Calculated properties

* a-InGaZnO4 obtained at a quenching rate of 270 K ps⁻¹, In atom (neighbours O at 2.09, 2.11, 2.11, 2.14 and 2.21 Å; nearest metal Ga at 3.12 Å; 4.6 Å from the defect) at an O vacancy holding one H (charge 0; as H on metal; the missing O was bonded to 2 In and 1 Ga; nearest metals Ga at 1.9 Å, In at 2.3 Å, Zn at 2.7 Å, In at 2.7 Å and In at 3.6 Å): HSE06 on r2SCAN geometries (remark: not checked against measurements; a learned potential made the glass; it may ionize in a larger cell; this method's Ga and In couplings were 30 to 70% too small in two measured radicals; the isotropic part lacks core polarization; this form is never the stable one in HSE06) isotropic ¹¹⁵In hyperfine coupling 111 MHz, principal ¹¹⁵In hyperfine value (smallest in size) 109 MHz, principal ¹¹⁵In hyperfine value (middle in size) 110 MHz, principal ¹¹⁵In hyperfine value (largest in size) 115 MHz
* amorphous In-Ga-Zn oxide (In:Ga:Zn = 1:1:2), In atom (neighbours O at 2.10, 2.12, 2.23, 2.24 and 2.26 Å; nearest metal Ga at 3.11 Å; 1.98 Å from the defect) at an O vacancy with one H 3.6 Å away (charge 0; as H on metal; the missing O was bonded to 1 In, 1 Ga and 2 Zn; the metals nearest to the vacant site are In at 2.0 Å, In at 2.0 Å, Zn at 2.1 Å, Ga at 2.6 Å and Zn at 3.3 Å): r2SCAN (remark: not checked against measurements; a learned potential made the glass; it may ionize in a larger cell; this method's Ga and In couplings were 30 to 70% too small in two measured radicals; the isotropic part lacks core polarization; this form is never the stable one in HSE06) isotropic ¹¹⁵In hyperfine coupling 1349 MHz, principal ¹¹⁵In hyperfine value (smallest in size) 1310 MHz, principal ¹¹⁵In hyperfine value (middle in size) 1318 MHz, principal ¹¹⁵In hyperfine value (largest in size) 1419 MHz